Calculated properties

gaseous NbI3, name: niobium triiodide / ωB97X-D3(BJ) / zero-point energy 0.053 eV
bare Cu(111), reaction [CH3S]* + Ru(EtCp)2 → EtCp* + [CH3S]Ru(EtCp)* (Ru(EtCp)2 = bis(ethylcyclopentadienyl)ruthenium) at a full inhibitor layer of methanethiol (bound by MeSH → CH3S* + ½ H2; 6.1 per nm²), 1.48 nm² cell, gas at 10 Pa / transition-state theory on optB88-vdW//r2SCAN+rVV10 (remark: not checked against measurements; a lower path may exist; a product has no bond to the surface, and might desorb; from a constrained structure, not a true saddle; the product can fall back, so it assumes a further step that takes 1 s; the separated products may be too high; with estimated vibrations) / log10(net TOF / s⁻¹) at 150 °C, without competing reactions -19.6 / log10(net TOF / s⁻¹) at 250 °C, without competing reactions -18.4 / log10(net TOF / s⁻¹) at 350 °C, without competing reactions -17.4
α-quartz SiO₂ (space group P3₂21), substitutional Te on the O site (TeO), net spin 1 μB at charge +3 and 2 μB at charge +2 / r²SCAN (remark: it has rearranged away from the named sites; a lower electronic state was found; an unsure charge correction; one charge would lose its carrier to a band; such energies were too low in their lab check) / vertical emission energy for recombination of a conduction band electron with the defect in charge state +3 4.64 eV / vertical absorption energy for exciting a valence band electron to the defect at charge +3 1.97 eV
W₂C (space group P-31m), Ni interstitial migration / r²SCAN / nickel Bader net charge in the minimum-energy state -0.34 e / Ni magnetic moment in the lowest-energy configuration 0.0 Bohr magnetons / defect relaxation volume in the ground state 9.1 Å3 / shortest Ni–C interatomic distance in the most stable configuration 2.10 Å / shortest Ni–W interatomic distance in the most stable configuration 2.41 Å
V_O in a-InGaZnO₄ (cooling rate 270 K/ps), 168-atom sample no. 6 / r²SCAN (remark: a learned potential made the glass; not checked against measurements; the RPA puts such levels lower in energy) / energy of the conduction band minimum relative to the (+2/0) transition level, between each charge state's most favourable site -0.34 eV
Cl-substituted β-Si₃N₄(0001) (rearranged, initially clean, 4.0 N replaced per nm², 3 Cl per replaced N), 1.50 nm² cell / r2SCAN+rVV10 (remark: a rebuilt layer, which a real surface needn't reach; from a provisional projection) / ⟨ICOHP⟩ of intact Si–N back bonds, before modification, surface Si sites taking up 1 added Cl -8.17 eV / average Si-N back-bond ICOHP after surface modification (unbroken bonds, surface Si with 1 added Cl) -7.91 eV
gaseous TaMe4, name: tetramethyltantalum / ωB97M-V without VV10//ωB97X-D3(BJ) (remark: not checked against measurements; a structure keeps a stray imaginary mode) / static isotropic electronic polarizability α_iso 15.1 Å3
excess Sn atom in non-crystalline W₂N, relaxed from the largest voids, mean over sites / RPBE on r2SCAN geometries (remark: the same calculation in r2SCAN missed its lab check; a learned potential made the glass; a lower path may be missing; the glass settled further at some sites; single hops understate the barrier to diffusion) / lowest single-hop migration barrier 2.79 eV / solution energy at the transition state of the lowest-barrier hop (bulk Sn reference) 3.78 eV
polar orthorhombic (Pca2_1) ZrO₂, Gd on 6.25% of cation sites, Ge on 3.12% of cation sites, compensating O vacancies on 1.56% of O sites, stress-free, one quasi-random Zr29Gd2GeO63 cell, uniform polarization reversal with oxygen crossing the cation planes, through Pbcm / LDA (remark: the same calculation in r2SCAN+rVV10 missed its lab check; real films switch at far lower fields) / intrinsic Ec from the steepest slope of the path (forward) 18.0 MV/cm / intrinsic Ec from the steepest slope of the path (backward) 16.1 MV/cm
amorphous In-Ga-Zn oxide (In:Ga:Zn = 1:3:2), O atom (bonded to 2 Ga and 1 Zn; 2.96 Å from the defect) at an O vacancy (charge 0; the missing O was bonded to 3 Ga; nearest metals Ga at 1.4 Å, Ga at 1.6 Å, Ga at 3.3 Å, Zn at 3.3 Å and Zn at 3.3 Å) / LAK on r2SCAN geometries (remark: such values missed their lab check; a learned potential made the glass) / ¹⁷O quadrupolar coupling constant C_Q 4.95 MHz
amorphous mixed oxide of indium, gallium and zinc in the atomic proportions 4:2:3, O atom (bonded to 1 In, 2 Ga and 1 Zn; 3.41 Å from the defect) at an O vacancy (charge +2; the missing O was bonded to 3 In; nearest metals In at 2.3 Å, In at 2.4 Å, In at 2.7 Å, Ga at 3.0 Å and Zn at 3.1 Å) / HSE06 on r2SCAN geometries (remark: such values missed their lab check; a learned potential made the glass; includes a lasting rearrangement of the glass) / ¹⁷O quadrupolar coupling constant C_Q -1.51 MHz
amorphous Al2O3 with 7.2 OH per nm², reaction O-H* + acetone → O-(acetone·H)*, 1.11 nm² cell / r2SCAN+rVV10 (remark: not checked against measurements; includes a surface proton's move; one patch of a glass that a learned potential made; the slab has a lower form) / ΔE, separated reactants → adsorbed products -0.05 eV